Computed values

We ran harmonic transition-state theory on RPBE//rev-vdW-DF2 on the reaction Zr(N(CH3)2)3(Cp)* → Zr(CH3NCH2)(N(CH3)2)2(Cp)* + H* on Si-terminated ZrSi2(021) (axes c < a < b) (remark: no saddle was found on the path) and found that its 300 °C reverse rate constant per site at unit coverages, log10(k/s⁻¹) is 5.4 and its log10 of the probability of reaction per surface impingement from the gas at 300 °C is -21.0.
We ran harmonic transition-state theory on rev-vdW-DF2 on HCOOH* dissociating to CHOH* + O* on Ru(0001) at 1.9 chd/nm² (1.59 nm² cell, chd: 1,3-cyclohexadiene) (remark: this method missed its lab check on clean surfaces' barriers; an adsorbed state may be short-lived) and found that its 300 °C reverse rate constant per site at unit coverages, log10(k/s⁻¹) is 1.2.
When the reaction CH3OH* → CH3* + OH* on Ir(111) precovered with 7.8 CO per nm² (1.03 nm² cell) is calculated with harmonic transition-state theory on RPBE//rev-vdW-DF2 (remark: the layer rearranges into a higher form than its reference, and a lower one may exist; a lower path, on which other bonds change too, may exist), the 300 °C reverse rate constant per site at unit coverages, log10(k/s⁻¹) is -3.5 and the log10 of the reactive sticking probability at 300 °C, assuming no blocking by the layer is -31.0.